nonpolar Pbcn Hf₀.₅Zr₀.₅O₂ with cation-site fractions of 12.5% Mo and 6.25% compensating vacancies (stress-free, one quasi-random Zr14Hf12Mo4O64 cell) was studied in r²SCAN+rVV10, where its cell volume normalized per cation site equals 34.49 Å³.

the polar Pca2₁ phase of HfO₂ with 12.5 cat.% Y and compensating vacancies on 3.12% of O sites (stress-free, one quasi-random Hf28Y4O62 cell, uniform polarization reversal with oxygen crossing the cation planes, through Pbcm) was studied in r²SCAN+rVV10, where its volume per cation at the transition state equals 33.36 Å³ and its calculated electronic band gap (at the transition state) equals 3.8 eV.